{"formula": "cubic AlAs (aluminum arsenide)", "sg": "F-43m", "case": "knocked-on aluminum atom, bonded to 4 As, 144-atom cell at 0 K, kicked along [0.34 0.92 -1], 49° from pointing at a bonded neighbour, on a line that passes 1.0 Å from the Al atom 3.9 Å ahead", "xc": "r2SCAN molecular dynamics", "remark": "not checked against measurements; from the kinematics of one head-on collision with a free atom", "minimum Xe ion energy to give the threshold recoil (for any lasting damage) [eV]": 16.8, "minimum electron energy to give the threshold recoil (for any lasting damage) [keV]": 106}